Calculations on the neutral Nb self-interstitial in barium yttrium niobium oxide Ba₃YNb₂O₉ [P3̄m1, #164] (30-atom cell) with DFT (PBEsol) yield a maximum change in position of a host atom of 0.503 angstrom.
Calculations on a neutral F interstitial in B4P3Sb [Amm2] (64-atom cell) with r2SCAN meta-GGA yield a maximum change in position of a host atom of 0.749 angstrom.
With r2SCAN meta-GGA, we obtain for a neutral vacancy on the O sublattice in calcium palladium oxide CaPdO₃ [P6₃22, #182] (30-atom cell) a maximum change in position of a host atom of 0.154 angstrom.
With DFT (PBEsol), we obtain for a neutral interstitial He atom in beta-Hg (32-atom cell) a maximum change in position of a host atom of 2.294 angstrom.
With r2SCAN meta-GGA, we obtain for a neutral He interstitial in CuSeO4 [C2/c] (36-atom cell) a maximum change in position of a host atom of 0.088 angstrom.
With r2SCAN meta-GGA, we obtain for a neutral vacancy on the Si sublattice (site 6 of 8) in ordered Si₀.₅Ge₀.₁₈₇₅Sn₀.₃₁₂₅ [P1, #1] (32-atom cell) a maximum change in position of a host atom of 2.140 angstrom.
With r2SCAN meta-GGA, we obtain for the neutral Ir self-interstitial in lanthanum iridium cobalt oxide LaIrCoO₆ [P312, #149] (27-atom cell) a maximum change in position of a host atom of 0.335 angstrom.
Calculations on a neutral interstitial C atom in zirconium iron silicide Zr₂FeSi₂ [C2/m, #12] (30-atom cell) with r2SCAN meta-GGA yield a maximum change in position of a host atom of 0.228 angstrom.
Calculations on a neutral interstitial Ar atom in ordered Rb₀.₅K₀.₅SrI₃ [R3, #146] (30-atom cell) with DFT (PBEsol) yield a maximum change in position of a host atom of 0.327 angstrom.
With r2SCAN meta-GGA, we obtain for a neutral interstitial H atom in W-Cr compound WCr₇ [R3̄m, #166] (32-atom cell) (remark: doubtful) a maximum change in position of a host atom of 0.077 angstrom.
Calculations on a neutral interstitial Cu atom in GeO₂ [Ima2, #46] (36-atom cell) with r2SCAN meta-GGA yield a maximum change in position of a host atom of 0.079 angstrom.
Calculations on a neutral interstitial H atom in barium gallium telluride Ba₂GaTe₄ [P2₁/m, #11] (28-atom cell) with r2SCAN meta-GGA yield a maximum change in position of a host atom of 0.339 angstrom.